{"compound": "cubic CsAg intermetallic", "space_group": "#225", "method": "PBE", "magnetization M [μ_B/atom]": 0.00}
{"compound": "BaPd2Sn2", "space_group": "P4/nmm", "method": "r²SCAN", "magnetization M [μ_B/atom]": 0.00}
{"compound": "triclinic CaCO3", "space_group": "#2", "method": "r2SCAN+rVV10", "magnetization M [μ_B/atom]": 0.00}
{"compound": "tetragonal nickel hafnium telluride NiHfTe", "space_group": "#129", "method": "PBE", "magnetization M [μ_B/atom]": 0.00}
{"compound": "chalcopyrite ZnGeP2", "space_group": "I-42d", "method": "HSEsol", "magnetization M [μ_B/atom]": 0.00}
{"compound": "Zr6Co16Si7", "space_group": "Fm-3m", "method": "r²SCAN", "magnetization M [μ_B/atom]": 0.00}
{"compound": "orthorhombic cesium sulfide CsS", "space_group": "#71", "method": "PBE", "magnetization M [μ_B/atom]": 0.00}
{"compound": "tetragonal nickel manganese oxide Ni4MnO5", "space_group": "#87", "method": "r2SCAN+rVV10", "magnetization M [μ_B/atom]": 0.00}
{"compound": "U3WO9(OH)3", "space_group": "R3", "method": "r2SCAN+U", "magnetization M [μ_B/atom]": 0.00}
{"compound": "tetragonal Sr2VO3Cl", "space_group": "#129", "method": "r2SCAN+rVV10", "magnetization M [μ_B/atom]": 0.00}
{"compound": "Rb2Ti3F14", "space_group": "P321", "method": "r2SCAN+U", "magnetization M [μ_B/atom]": 0.00}
{"compound": "orthorhombic Sr2Bi3 intermetallic", "space_group": "#52", "method": "PBE", "magnetization M [μ_B/atom]": 0.00}